oxygen vacancy (V_O) in amorphous indium gallium zinc oxide with In:Ga:Zn = 3:2:1, structure 1, 174 atoms per cell by r²SCAN + transition-state theory (remark: a learned potential made the glass; not checked against measurements) -> activation energy of the defect's diffusivity (charge +2, 100 to 400 °C) 1.15 eV, log10 of the diffusivity's Arrhenius prefactor in cm²/s (charge +2, 100 to 400 °C) -1.4
H_i in a-In-Ga-Zn-O (In:Ga:Zn = 1:1:4), structure 3, 156 atoms per cell by HSE06 (relaxed in HSE06) + transition-state theory with r²SCAN prefactors (remark: a learned potential made the glass; the activation energy is too high, to judge by measurements) -> activation energy of the defect's diffusivity (charge +1, 100 to 400 °C) 1.05 eV, log10 of the diffusivity's Arrhenius prefactor in cm²/s (charge +1, 100 to 400 °C) -1.9
oxygen vacancy in amorphous Ga–Zn–O (Ga:Zn = 1:2), sample mean by DD-PBE0 + transition-state theory with r²SCAN prefactors (remark: a learned potential made the glass; not checked against measurements) -> activation energy of the defect's diffusivity (charge +2, 100 to 400 °C) 1.55 eV
V_O in a-Ga2O3, structure 6, 180 atoms per cell by r²SCAN + transition-state theory (remark: a learned potential made the glass; not checked against measurements; corrected for the glass's own relaxation) -> activation energy of the defect's diffusivity (charge +2, 100 to 400 °C) 1.86 eV, log10 of the diffusivity's Arrhenius prefactor in cm²/s (charge +2, 100 to 400 °C) -1.2
O vacancy in low-density a-InGaZnO4 (density 4.75 g/cm³), structure 7, 168 atoms per cell by HISS + transition-state theory with r²SCAN prefactors (remark: a learned potential made the glass; not checked against measurements) -> activation energy of the defect's diffusivity (charge +2, 100 to 400 °C) 1.68 eV, log10 of the diffusivity's Arrhenius prefactor in cm²/s (charge +2, 100 to 400 °C) -3.3
an O vacancy in amorphous Ga-Zn oxide (Ga:Zn = 2:1), 168-atom sample no. 7 by HISS + transition-state theory with r²SCAN prefactors (remark: a learned potential made the glass; not checked against measurements; the highest saddle's energy is only estimated; corrected for the glass's own relaxation) -> activation energy of the defect's diffusivity (charge +2, 100 to 400 °C) 2.14 eV, log10 of the diffusivity's Arrhenius prefactor in cm²/s (charge +2, 100 to 400 °C) -1.4
oxygen vacancy in amorphous In–Zn–O (In:Zn = 1:2), structure 6, 156 atoms per cell by r²SCAN + transition-state theory (remark: a learned potential made the glass; not checked against measurements) -> activation energy of the defect's diffusivity (charge +2, 100 to 400 °C) 1.06 eV, log10 of the diffusivity's Arrhenius prefactor in cm²/s (charge +2, 100 to 400 °C) -2.3
interstitial H in non-crystalline In-W oxide of metal ratio In:W = 14:1, structure 1, 156 atoms per cell by DD-PBE0 + transition-state theory with r²SCAN prefactors (remark: a learned potential made the glass; the activation energy is too high, to judge by measurements) -> activation energy of the defect's diffusivity (charge +1, 100 to 400 °C) 1.27 eV, log10 of the diffusivity's Arrhenius prefactor in cm²/s (charge +1, 100 to 400 °C) -1.9
V_O in a-In2O3, structure 6, 180 atoms per cell by r²SCAN + transition-state theory (remark: a learned potential made the glass; not checked against measurements; corrected for the glass's own relaxation) -> activation energy of the defect's diffusivity (charge +2, 100 to 400 °C) 1.01 eV, log10 of the diffusivity's Arrhenius prefactor in cm²/s (charge +2, 100 to 400 °C) -1.2
oxygen vacancy (V_O) in amorphous indium gallium zinc oxide with In:Ga:Zn = 1:4:1, structure 2, 174 atoms per cell by HISS + transition-state theory with r²SCAN prefactors (remark: a learned potential made the glass; not checked against measurements) -> activation energy of the defect's diffusivity (charge +2, 100 to 400 °C) 1.49 eV, log10 of the diffusivity's Arrhenius prefactor in cm²/s (charge +2, 100 to 400 °C) -1.5
oxygen vacancy (V_O) in amorphous indium gallium zinc oxide with In:Ga:Zn = 3:1:1, sample mean by HSE06 (relaxed in HSE06) + transition-state theory with r²SCAN prefactors (remark: a learned potential made the glass; not checked against measurements) -> activation energy of the defect's diffusivity (charge +2, 100 to 400 °C) 1.31 eV
interstitial H in amorphous In-Ga-Zn oxide (In:Ga:Zn = 2:1:3), mean over samples by r²SCAN + transition-state theory (remark: a learned potential made the glass; the activation energy is too high, to judge by measurements) -> activation energy of the defect's diffusivity (charge +1, 100 to 400 °C) 1.26 eV
H_i in a-In-Ga-Zn-O (In:Ga:Zn = 1:3:2), structure 8, 168 atoms per cell by r²SCAN + transition-state theory (remark: a learned potential made the glass; the activation energy is too high, to judge by measurements) -> activation energy of the defect's diffusivity (charge +1, 100 to 400 °C) 1.15 eV, log10 of the diffusivity's Arrhenius prefactor in cm²/s (charge +1, 100 to 400 °C) -1.5
H_i in a-In-Ga-Zn-O (In:Ga:Zn = 1:1:2), structure 3, 162 atoms per cell by HSE06 (relaxed in HSE06) + transition-state theory with r²SCAN prefactors (remark: a learned potential made the glass; the activation energy is too high, to judge by measurements) -> activation energy of the defect's diffusivity (charge +1, 100 to 400 °C) 1.04 eV, log10 of the diffusivity's Arrhenius prefactor in cm²/s (charge +1, 100 to 400 °C) -1.5
an O vacancy in amorphous In-Ga-Zn oxide (In:Ga:Zn = 10:1:1), 177-atom sample no. 3 by DD-PBE0 + transition-state theory with r²SCAN prefactors (remark: a learned potential made the glass; not checked against measurements; corrected for the glass's own relaxation) -> activation energy of the defect's diffusivity (charge +2, 100 to 400 °C) 1.42 eV, log10 of the diffusivity's Arrhenius prefactor in cm²/s (charge +2, 100 to 400 °C) -0.7
oxygen vacancy (V_O) in amorphous indium gallium zinc oxide with In:Ga:Zn = 1:3:6, structure 6, 154 atoms per cell by HSE06 (relaxed in HSE06) + transition-state theory with r²SCAN prefactors (remark: a learned potential made the glass; not checked against measurements; corrected for the glass's own relaxation) -> activation energy of the defect's diffusivity (charge +2, 100 to 400 °C) 1.29 eV, log10 of the diffusivity's Arrhenius prefactor in cm²/s (charge +2, 100 to 400 °C) -3.5
interstitial H in non-crystalline In-Zn oxide of metal ratio In:Zn = 1:5, structure 2, 150 atoms per cell by r²SCAN + transition-state theory (remark: a learned potential made the glass; the activation energy is too high, to judge by measurements) -> activation energy of the defect's diffusivity (charge +1, 100 to 400 °C) 1.19 eV, log10 of the diffusivity's Arrhenius prefactor in cm²/s (charge +1, 100 to 400 °C) -1.5
oxygen vacancy (V_O) in amorphous indium gallium zinc oxide with In:Ga:Zn = 1:2:1, structure 7, 171 atoms per cell by HSE06 + transition-state theory with r²SCAN prefactors (remark: a learned potential made the glass; not checked against measurements) -> activation energy of the defect's diffusivity (charge +2, 100 to 400 °C) 1.78 eV, log10 of the diffusivity's Arrhenius prefactor in cm²/s (charge +2, 100 to 400 °C) -1.8
an O vacancy in amorphous In-Ga oxide (In:Ga = 1:1), 180-atom sample no. 8 by HISS + transition-state theory with r²SCAN prefactors (remark: a learned potential made the glass; not checked against measurements) -> activation energy of the defect's diffusivity (charge +2, 100 to 400 °C) 1.80 eV, log10 of the diffusivity's Arrhenius prefactor in cm²/s (charge +2, 100 to 400 °C) -1.8
oxygen vacancy in amorphous In–Zn–O (In:Zn = 1:1), sample mean by HSE06 (relaxed in HSE06) + transition-state theory with r²SCAN prefactors (remark: a learned potential made the glass; not checked against measurements) -> activation energy of the defect's diffusivity (charge +2, 100 to 400 °C) 1.20 eV
interstitial H in amorphous Ga-Zn oxide (Ga:Zn = 5:1), 174-atom sample no. 1 by HSE06 (relaxed in HSE06) + transition-state theory with r²SCAN prefactors (remark: a learned potential made the glass; the activation energy is too high, to judge by measurements) -> activation energy of the defect's diffusivity (charge +1, 100 to 400 °C) 1.36 eV, log10 of the diffusivity's Arrhenius prefactor in cm²/s (charge +1, 100 to 400 °C) -1.5
oxygen vacancy in amorphous In–Zn–O (In:Zn = 1:3), structure 4, 153 atoms per cell by DD-PBE0 + transition-state theory with r²SCAN prefactors (remark: a learned potential made the glass; not checked against measurements) -> activation energy of the defect's diffusivity (charge +2, 100 to 400 °C) 1.11 eV, log10 of the diffusivity's Arrhenius prefactor in cm²/s (charge +2, 100 to 400 °C) -3.0
oxygen vacancy (V_O) in amorphous indium gallium zinc oxide with In:Ga:Zn = 5:1:6, structure 2, 162 atoms per cell by HSE06 (relaxed in HSE06) + transition-state theory with r²SCAN prefactors (remark: a learned potential made the glass; not checked against measurements; corrected for the glass's own relaxation) -> activation energy of the defect's diffusivity (charge +2, 100 to 400 °C) 1.53 eV, log10 of the diffusivity's Arrhenius prefactor in cm²/s (charge +2, 100 to 400 °C) 0.0
interstitial H in amorphous In-Zn oxide (In:Zn = 5:1), 174-atom sample no. 1 by HSE06 (relaxed in HSE06) + transition-state theory with r²SCAN prefactors (remark: a learned potential made the glass; the activation energy is too high, to judge by measurements) -> activation energy of the defect's diffusivity (charge +1, 100 to 400 °C) 1.08 eV, log10 of the diffusivity's Arrhenius prefactor in cm²/s (charge +1, 100 to 400 °C) -2.4